[GFN1-xTB (tight binding)] GeBi₄Te₇ [P3̄m1], +1% biaxial strain in the (0001) plane: energy relative to the unstrained structure = 0.903 meV/atom, ⟨σ∥⟩ (tension positive) = 0.477 GPa
[PET-MAD-S 1.6 (machine-learned potential)] Sc₄InN₅ [R3̄m], +1.5% biaxial strain in the (10-10) plane, other dimensions held: energy relative to the unstrained structure = 7.738 meV/atom, ⟨σ∥⟩ (tension positive) = 6.862 GPa
[GGA-PBEsol] CsGaTe₂ [C2/c], -2% biaxial strain in the (010) plane: energy relative to the unstrained structure = 3.242 meV/atom, ⟨σ∥⟩ (tension positive) = -0.644 GPa
[PET-OMat-S (machine-learned potential)] V₃MoO₆ [R3], +1.2% uniaxial strain along [0001] (remark: doubtful: it relaxed to a cell whose proportions differ from the given one's by over 8%): energy relative to the unstrained structure = 0.797 meV/atom, uniaxial normal stress (compression negative) = 1.951 GPa